ordered InGa0.5Al0.5S3 (space group Cm)
functional: SevenNet-0 (machine-learned potential)
frequency of the lowest Γ-point optical mode (negative values denote imaginary frequencies): -50.68 1/cm

PtRu2 (space group P-3m1)
functional: SevenNet-l3i5 (machine-learned potential)
V/N: 14.6 A^3/atom

BrClCo, nanosheet
functional: r²SCAN
remark: doubtful
E_vac − E_VBM: 6.40 eV

ordered Ge2.5Si0.5N4 (space group R-3m), +2.25% biaxial strain in the (11-20) plane
functional: PET-MAD-S 1.6+D3(BJ) (machine-learned potential)
E_strained − E_unstrained: 17.17 meV/atom
avg. in-plane stress (+ = tension): 12.36 GPa

Pt6Au5Zn (space group P-6m2)
functional: PET-MAD-S 1.6 (machine-learned potential)
V/N: 16.2 A^3/atom

Co2CuGe2Mn (space group P-3m1)
functional: PET-OMat-S (machine-learned potential)
frequency of the lowest Γ-point optical mode (negative values denote imaginary frequencies): 97.22 1/cm

ordered Rb0.5Li0.5TaO3 (space group Amm2), -3% biaxial strain in the (001) plane
functional: mBJ
theoretical E_gap: 3.90 eV

Ca3SiTe (space group P-6m2)
functional: rev-vdW-DF2
theoretical E_gap: 0.00 eV